{"formula": "the aqueous cleavage of the Si-O bond of Si(CH2SiH3)(OH)2-OSiH3 (a cluster model of a low-k film or a silane's monolayer) by H3PO4", "case": "3 further explicit waters, etchant at 1 mol/L, an alternative to the lowest path found, associative path", "xc": "LC-ωPBE-D3(BJ)/SMD//B3LYP-D4", "remark": "this method missed its lab check", "Gibbs free energy of activation ΔG‡ at 25 °C for the greatest climb from the reactants or any previously reached minimum [kJ/mol]": 82.2}
{"formula": "the aqueous cleavage of the Ga-O bond of Ga(OH)2(H2O)-OGa(OH)2(H2O) (a cluster model of Ga2O3) by HO2⁻ (keeping its O-O bond)", "case": "3 further explicit waters, etchant at 1 mol/L, a path on which the metal first binds the new group", "xc": "ωB97M-V/C-PCM//B3LYP-D4", "remark": "this method missed its lab check; the metal has fewer neighbors than in many solids, so may react far more easily than its film; the metal may hold too few waters; ωB97M-V's barriers on metals are below measured ones; forms with a further bridge, which can be much lower, were left out", "Gibbs free energy of activation ΔG‡ at 25 °C for the greatest climb from the reactants or any previously reached minimum [kJ/mol]": 41.4, "common logarithm of the transition-state theory (TST) rate per bond per second in 1 molar etchant at 25 °C": 5.5}
{"formula": "wet-etch step in which H₃PO₄ in water breaks the Si-O bond of the SiO₂ cluster model Si(OSiH₃)₂Cl-OSiH₃", "case": "3 additional explicit water molecules, 1 M etchant, associative mechanism", "xc": "ωB97M-V/C-PCM//B3LYP-D4", "remark": "this method missed its lab check", "Gibbs free energy of activation ΔG‡ at 25 °C for the greatest climb from the reactants or any previously reached minimum [kJ/mol]": 83.4, "common logarithm of the transition-state theory (TST) rate per bond per second in 1 molar etchant at 25 °C": -1.8}
{"formula": "aqueous cleavage of the Ge-S bond of Ge(OH)3-SGeH3 (a cluster model of sulfur-passivated germanium) by water", "case": "extra explicit H2O: 3, medium: pure water, path: associative, not the lowest found", "xc": "LC-ωPBE-D3(BJ)/SMD//B3LYP-D4", "remark": "this method missed its lab check", "Gibbs free energy of activation ΔG‡ at 25 °C for the greatest climb from the reactants or any previously reached minimum [kJ/mol]": 95.4}
{"formula": "the aqueous cleavage of the W-O bond of WO2(OH)-OWO2OH (a cluster model of WO3) by Cl⁻", "case": "3 further explicit waters, etchant at 1 mol/L, an alternative to the lowest path found, a path on which the metal first binds the new group", "xc": "LC-ωPBE-D3(BJ)/SMD//B3LYP-D4", "remark": "this method missed its lab check; the metal has fewer neighbors than in many solids, so may react far more easily than its film; the metal may hold too few waters; ωB97M-V's barriers on metals are below measured ones; forms with a further bridge, which can be much lower, were left out", "Gibbs free energy of activation ΔG‡ at 25 °C for the greatest climb from the reactants or any previously reached minimum [kJ/mol]": 64.1}
{"formula": "aqueous cleavage of the Si-O bond of Si(OSiH3)2(OH)-OSiH3 (a cluster model of SiO2) by water (helped by acetic acid)", "case": "3 additional explicit water molecules, 1 M etchant, associative mechanism", "xc": "LC-ωPBE-D3(BJ)/SMD//B3LYP-D4", "remark": "this method missed its lab check", "Gibbs free energy of activation ΔG‡ at 25 °C for the greatest climb from the reactants or any previously reached minimum [kJ/mol]": 81.1, "common logarithm of the transition-state theory (TST) rate per bond per second in 1 molar etchant at 25 °C": -1.4}
{"formula": "the aqueous cleavage of the Ge-O bond of Ge(OH)3-OGeH3 (a cluster model of GeO2) by HF with H3O⁺", "case": "3 further explicit waters, etchant at 1 mol/L, its parts already together, a second alternative to the lowest path found, associative path", "xc": "ωB97M-V/SMD//B3LYP-D4", "remark": "this method missed its lab check", "Gibbs free energy of activation ΔG‡ at 25 °C for the greatest climb from the reactants or any previously reached minimum [kJ/mol]": 39.7}
{"formula": "wet-chemical scission of the organosilicate low-k model compound SiF₃–CH₃ at its Si–C bond by two molecules of HF in aqueous medium", "case": "associative reaction path, 1 M etchant as a preformed complex, 3 added explicit waters", "xc": "PBE0-D3(BJ)/SMD//B3LYP-D4", "remark": "this method missed its lab check", "Gibbs free energy of activation ΔG‡ at 25 °C for the greatest climb from the reactants or any previously reached minimum [kJ/mol]": 141.7, "base-10 logarithm of the per-bond Eyring rate in s⁻¹ at 25 °C and a pre-associated etchant concentration of 1 mol L⁻¹": -12.0}